Calculated properties

Sc2Ni6Si (space group P-3m1, No. 164), (0001) surface, 5.3 Å film; DFT (PBEsol); density of states within about 0.2 eV of the Fermi level 0.728 states/eV per atom